DFT results

Crystal & Space group & Functional & Volume [Å³/atom] \\
\hline
Er3Ru4Ge13 & Pm-3n & r2SCAN & 18 \\
Au$_{12}$Ag$_3$Sb & P4/mmm, No. 123 & r2SCAN & 18 \\
Y4AgZn3 & R-3m & r2SCAN & 23 \\
ZnCoLa & C2/m, No. 12 & r2SCAN & 21 \\
Au$_2$Cu$_2$Ge & C2/m, No. 12 & r2SCAN & 15 \\
VF$_3$·3H$_2$O & R3m, No. 160 & r2SCAN+U+rVV10 & 9 \\
Mg2HfRh3 & P-3m1 & r2SCAN & 15 \\
OsLiCsH$_6$ & Cm, No. 8 & r2SCAN & 13 \\